Calculated properties

PBE0-D3(BJ)//ωB97X-D3(BJ) run on the gas-phase dissociative ionization e⁻ + Mo(C2H4)(CO)3 → Mo(CO)3 + C2H4⁺ + 2 e⁻ (remark: not checked against measurements) finished: thermochemical reaction threshold ΔE(0 K) = 11.55 eV
r2SCAN+rVV10 run on Zn/Ti co-substituted wurtzite GaN with cation-site fractions of 16.7% Zn and 16.7% Ti, (0001)-oriented film at +2% biaxial strain, single Ga32Zn8Ti8N48 special quasirandom structure (remark: not checked against measurements) finished: cell parameter a = 3.274 angstrom, c lattice parameter = 5.107 angstrom
RPBE ΔSCF on r2SCAN+rVV10 geometries run on pristine copper (111) substrate, surface Cu atom (bonded to 9 Cu, and to N of the adsorbate; 0.3 Å above the adsorbate-free surface's top heavy atom; one of 3 alike) beside intact adsorbed HfCp(NMe2)3, adsorption density 0.67 nm⁻² (remark: its lab check passed, but had no case like this) finished: Fermi-referenced Cu 2p3/2 XPS binding energy calibrated to a single measured peak = 932.58 eV, copper 2p3/2 core-electron binding energy shift (ΔCEBE) from the same level in the substrate = -0.23 eV
hybrid DFT (HSE06) run on YAl3N4 [Cm], As on N's site, an ordered alloy, on the 2a site with 4 Al neighbours at a mean 2.02 Å, with the pure elements as reservoirs (remark: a lower state may be missing; not checked against measurements) finished: midgap formation energy = 0.96 eV, lowest-formation-energy charge state at midgap = 0.00 e, defect formation energy at the valence band maximum (q = +4) = -1.22 eV, defect formation energy at the valence band maximum (q = +3) = -1.16 eV, defect formation energy at the valence band maximum (q = +2) = -0.72 eV, defect formation energy at the valence band maximum (q = 0) = 0.96 eV
CCSD(T)//ωB97X-D3(BJ) run on gas-phase abstraction reaction of NiCl2 with CH3 to give NiCl and CH3Cl (remark: the same calculation in ωB97M-V missed its lab check on activation energies; its basis overbinds saddles with such heavy atoms, so the barrier is probably too low) finished: transition-state enthalpy at 298 K (relative to the separated reactants, doublet path, step 1 of 2) = -43.7 kJ/mol
PBE0-D3(BJ) on r2SCAN+rVV10 geometries run on SiBCN glass (H atomic fraction 8%, model stoichiometry Si28B24N54C8H10), one triplet O2 molecule (remark: not checked against measurements; the glass is a bond-switching model; the search can miss sites where the gas takes an electron or reacts; for the intact gas, which may also react with the glass; may be too low, as a cell with no path isn't counted; in some cells counted from a lower form of the glass, or another electronic state may be lower, or the gas reacts beyond the saddle, or the gas is partly an ion, which semilocal DFT favours, or some of the gas's spin passes to the glass) finished: migration barrier from the lowest-energy site to the highest saddle point on the most favorable path through the glass, median across 4 simulation cells = 1.47 eV
LAK on r2SCAN geometries run on non-crystalline In–Ga–Zn oxide with [In]:[Ga]:[Zn] = 5:1:6, In atom (bonded to 5 O and 1 H; to 5 O without the defect; 1.90 Å from the defect) at interstitial H (charge -1; as H on metal; nearest metals In at 1.9 Å, In at 1.9 Å, In at 2.8 Å, Zn at 3.0 Å and Zn at 3.2 Å) (remark: such values missed their lab check, which had only other elements; a learned potential made the glass; usually not the lowest form at this charge; the sign means little, as η is near 1) finished: quadrupole coupling constant C_Q of ¹¹⁵In = -94 MHz
transition-state theory on rev-vdW-DF2//r2SCAN+rVV10 run on clean (110) surface of tungsten, reaction HfCp(NMe2)3 → Hf(C5H5)(NMe2)2* + NMe2* (HfCp(NMe2)3 = (cyclopentadienyl)tris(dimethylamido)hafnium) at a full inhibitor layer of ethanol (bound by EtOH → C2H5O* + ½ H2; 6.7 per nm²), cell footprint 1.48 nm², gas pressure set to 10 Pa (remark: not checked against measurements; from a constrained structure, not a true saddle; the inhibitors move aside, over an unknown barrier; with estimated vibrations) finished: log10 of the forward rate constant from the adsorbed state (s⁻¹) at 250 °C = -42.8
r2SCAN+rVV10 run on an O dangling bond (backed by two Hf) near the interface of amorphous HfO2 on monolayer MoS2, 1.2 Å into the amorphous HfO2 from interface 1 (remark: one site in one model; the same calculation in HSE06 missed its lab check) finished: energy separation from the monolayer MoS2 VBM up to the (0/-1) transition level = 0.14 eV
transition-state theory on optB88-vdW//r2SCAN+rVV10 run on clean (111) surface of platinum, reaction MoCl5 → MoCl4* + Cl*, cell footprint 1.07 nm², gas pressure set to 10 Pa (remark: r2SCAN+rVV10 missed its lab check on sticking probabilities; its electronic state is in doubt) finished: base-10 logarithm of the reverse rate coefficient in s⁻¹ at 250 °C = 11.0
rev-vdW-DF2 run on additional H adatom on Mo(110) already carrying 5.3 H atoms/nm², supercell area of 1.12 nm² finished: shortest interfacial H–Mo bond, adsorbate H to surface Mo = 1.95 angstrom
r2SCAN+rVV10//rev-vdW-DF2 run on cyclo[CH(CH2CH3)CH2CH2CH2CH2] adsorbed on Co/Si-terminated CoSi2(110) (remark: the same calculation in rev-vdW-DF2 missed its lab check) finished: adsorbate binding energy (negative = attractive) = -0.78 eV, formation energy with CH4(g) and H2(g) as reference states = 4.49 eV
ωB97M-V//r2SCAN+rVV10 run on Si(100)-(2×1), with one H on each dimer atom, etch step (*Si)2(*SiH)GeF + HF(g) → (*Si)2GeF2 + *SiH2 (HF breaking the Ge-Si dimer bond; Ge in place of the reacting Si atom), 1.18 nm² cell (remark: r2SCAN+rVV10 missed its lab check on barriers) finished: activation energy from the adsorbed state = 1.73 eV, transition state energy with respect to the separated reactants = 1.28 eV, reverse reaction barrier = 2.02 eV
HSE06 on r2SCAN geometries run on heavily phosphorus-doped germanium (Fd-3m, 3.12% of sites substituted, 1.4×10²¹ cm⁻³), regularly spaced neutral dopants, constrained to the pristine r2SCAN cell, no SO coupling, CBM assigned to the L point (remark: not checked against measurements; the Fermi level is uncertain; the sampled k-points may miss some valleys) finished: electron Fermi energy referenced to the conduction band edge = 0.518 eV
ωB97M-V//ωB97X-D3(BJ) run on gas-phase dissociation GaMe2(CH2Ph)⁺ → GaMe2 + CH2Ph⁺ (remark: not checked against measurements) finished: fragmentation energy at 0 K = 2.50 eV
scalar-relativistic r2SCAN run on an isolated pair of neutral Mg and Al atoms, lowest electronic state found finished: HOMO energy at 1.4 Å = -4.99 eV, HOMO energy at 1.5 Å = -4.96 eV, HOMO energy at 1.6 Å = -4.77 eV, HOMO energy at 1.8 Å = -4.41 eV, HOMO energy at 2 Å = -4.14 eV, HOMO energy at 2.2 Å = -4.03 eV
r2SCAN+rVV10 run on Li/Nb co-substituted wurtzite GaN with cation-site fractions of 8.33% Li and 8.33% Nb, fully relaxed Ga40Li4Nb4N48 supercell, one special quasi-random structure finished: cell volume divided by the number of cation sites = 23.16 Å3, c/a lattice parameter ratio = 1.605, average internal parameter u = 0.3840
LAK on r2SCAN geometries run on a-In-Ga-O (cation ratio In:Ga = 1:5), O atom (neighbours Ga at 1.91 Å (which has 5 O), In at 2.12 Å (6 O), In at 2.13 Å (5 O); 2.78 Å from the defect) at an O vacancy (charge 0; the missing O was bonded to 1 In and 2 Ga; nearest metals In at 1.5 Å, Ga at 1.8 Å, Ga at 2.5 Å, Ga at 3.4 Å and Ga at 3.7 Å) (remark: such values missed their lab check; a learned potential made the glass) finished: C_Q (e²qQ/h) of ¹⁷O = 2.88 MHz, electric-field-gradient (EFG) asymmetry η = 0.77
rev-vdW-DF2 run on SiMe3(NMe2) adsorbed on TiN(111), with a full layer of O in the places of the next N, not dissociated, surface concentration 1.08E14 cm-2 (remark: an idealized termination; a bond of the surface opens) finished: closest bonding distance of adsorbate N to surface Ti = 2.13 angstrom
r2SCAN-D4//ωB97X-D3(BJ) run on gaseous Mo(CH3O)Cl3 (remark: the singlet is spin-contaminated, so the true gap may be twice this) finished: ΔE_ST (singlet minus triplet) = 40.4 kJ mol⁻¹
transition-state theory on CCSD(T)//PBE0-D3(BJ) run on the gas-phase reaction As(NHtBu)3 → As(NH2)(NHtBu)2 + Me2C=CH2 (remark: not checked against measurements) finished: log10 k∞ (s⁻¹) at 200 °C = -17.8, log10 k∞ (s⁻¹) at 300 °C = -12.3, log10 k∞ (s⁻¹) at 400 °C = -8.4
PBEsol + Landauer transport run on fcc Rh(111)–C40 VSi2(0001) contact, bottom-up, matched 3:1 in-plane cells, ≤ 1.4% lattice strain, aligned close-packed directions (remark: the same calculation in r2SCAN missed its lab check on sharp joins of pure metals; an idealized interface) finished: area-specific resistance = 1.97 fΩ m², R̄ (incident from bottom Rh) = 87.0 %, average reflection probability of electrons arriving from the overlying VSi2 = 28.2 %, area-normalized Landauer conductance = 0.2927 ×10¹⁵ S/m²
r2SCAN+rVV10 run on octafluorocyclobutane adsorbed on β-Si3N4(0001) with 6.0 F and 6.0 NH per nm², coverage 0.67 per nm², intact (remark: not checked against measurements) finished: electronic adsorption energy ΔE_ads, exothermic negative = -0.51 eV
HSE06 on r2SCAN geometries run on amorphous InGaZnO4 (cooled at 3 K/ps), O atom (bonded to 2 In and 1 Ga; 3.25 Å from the defect) at an O vacancy holding one H (charge +1; as H on metal; the missing O was bonded to 2 In and 1 Zn; nearest metals Zn at 1.8 Å, In at 2.1 Å, In at 2.1 Å, Ga at 3.3 Å and Zn at 3.5 Å) (remark: such values missed their lab check; a learned potential made the glass) finished: C_Q (e²qQ/h) of ¹⁷O = 5.89 MHz
DFT (LDA) run on Al-doped tetragonal ZrO2 (P42/nmc, 6.25% cation substitution, 1.56% of O sites vacant for charge compensation) with dopants sequentially filling adjacent cation planes perpendicular to the b axis of the polar phase, fully relaxed Zr30Al2O63 supercell (remark: not checked against measurements) finished: average high-frequency dielectric constant ε_∞ = 5.47
r2SCAN+rVV10 run on m-HfO2 (-111) slab in vacuum (P21/c, 5 cation layers), surface oxygen replaced by fluorine (2 F per O), 1 O exchanged per side per 44 Å² (remark: not checked against measurements) finished: Δd_1,2/d_bulk (cation layers counted from the surface, average of both surfaces) = -0.5 %, Δd_2,3/d_bulk (cation layers counted from the surface, average of both surfaces) = 0.0 %
ωB97X-D3(BJ) run on gaseous SeOBr2⁻, doublet, anion of: dibromooxoselenium finished: zero-point vibrational energy = 0.104 eV
LAK on r2SCAN geometries run on amorphous In-Ga oxide (In:Ga = 1:1), In atom (bonded to 5 O; 3.71 Å from the defect) at an O vacancy (charge +2; the missing O was bonded to 1 In and 2 Ga; nearest metals Ga at 1.7 Å, Ga at 1.8 Å, In at 2.1 Å, Ga at 3.0 Å and Ga at 3.2 Å) (remark: such values missed their lab check, which had only other elements; a learned potential made the glass) finished: quadrupole coupling constant C_Q of ¹¹⁵In = 268 MHz
HSE06 on r2SCAN geometries run on non-crystalline In–Ga–Zn oxide with [In]:[Ga]:[Zn] = 1:3:2, In atom (neighbours O at 2.09, 2.10, 2.16, 2.19 and 2.23 Å; nearest metal Ga at 3.16 Å; 2.49 Å from the defect) at an O vacancy (charge +1; the missing O was bonded to 3 In and 1 Ga; nearest metals Ga at 1.8 Å, In at 2.4 Å, In at 2.5 Å, In at 2.6 Å and Zn at 3.0 Å) (remark: a learned potential made the glass; this form is never the stable one in HSE06) finished: spin-up minus spin-down s-electron count in the atomic PAW sphere = 0.004 electrons, p-orbital spin population in the atom's PAW sphere = 0.001 electrons, n_d↑ − n_d↓ in the atom's PAW sphere = 0.002 electrons
rev-vdW-DF2 run on an adlayer of PhEt on Ru(10-15), 1.69 nm² cell, PhEt: ethylbenzene (remark: at best metastable in rev-vdW-DF2; a forced packing, past saturation) finished: Φ at 3.0 adsorbates per nm² = 3.34 eV, Bader net charge per adsorbed species (mean) at 3.0/nm² = -0.38 e
DFT (LDA) run on O-substituted wurtzite GaN (anion-site fraction 12.5%) with compensating cation vacancies (cation-site fraction 4.17%), monodomain state, Ga46N42O6 cell at its equilibrium lattice parameters (remark: not checked against measurements) finished: piezoelectric stress coefficient e33 = 0.83 C/m², piezoelectric stress coefficient e31 = -0.47 C/m², piezoelectric stress coefficient e15 = -0.33 C/m², thin-film piezoelectric stress constant e31,f (clamped) = -0.67 C/m²
ωB97M-V//r2SCAN+rVV10 run on H-precovered InN(0001), reaction site excepted, reaction H2(g) + CH3* → H* + CH4(g) (exchange with a surface group; the molecule's H atom bonds to the surface group's C atom, and the rest of the molecule stays on the surface) at a surface In atom, H coverage of 3/4 monolayer, adjacent In-H group, surface supercell of 1.30 nm² (remark: not checked against measurements) finished: activation energy from the adsorbed state = 1.15 eV, E_TS relative to separated reactants = 0.93 eV, E_a,rev (from adsorbed products) = 1.60 eV, energetic span δE, max(E_j − E_i) with state j after state i, desorption included = 1.15 eV